L10 FePt (space group No. 123), +0.8% (001) biaxial strain; SevenNet-0 (machine-learned potential); strain energy 1.244 meV/atom; mean in-plane normal stress in the tension-positive convention 1.730 GPa